Task: estimate the PBE0-D3(BJ)//ωB97X-D3(BJ) result for the gas-phase dissociative ionization e⁻ + TeMe(SH) → Te(SH) + CH3⁺ + 2 e⁻ (remark: not checked against measurements).
Answer: minimum energy thermochemically required for the reaction at 0 K 12.14 eV

Q: What does r2SCAN-D4//ωB97X-D3(BJ) give for the gas-phase dissociative ionization e⁻ + Ti(allyl)Cl3 → Ti(allyl)Cl2 + Cl⁺ + 2 e⁻ (remark: not checked against measurements)?
A: The minimum energy thermochemically required for the reaction at 0 K is 16.72 eV.

Q: What does ωB97M-V//ωB97X-D3(BJ) give for the gas-phase dissociative ionization e⁻ + PdCl2(PMe3) → PdCl2 + PMe3⁺ + 2 e⁻ (remark: not checked against measurements)?
A: The minimum energy thermochemically required for the reaction at 0 K is 10.84 eV.

Q: What does PBE0-D3(BJ)//ωB97X-D3(BJ) give for the gas-phase ion-pair formation e⁻ + OMCTS → C8H23O4Si4⁺ (SMILES [CH2][Si]1(C)O[Si](C)(C)O[Si](C)(C)O[Si](C)(C)O1) (rearranged) + H⁻ + e⁻ (parent molecule: octamethylcyclotetrasiloxane) (remark: not checked against measurements)?
A: The minimum energy thermochemically required for the reaction at 0 K is 8.82 eV.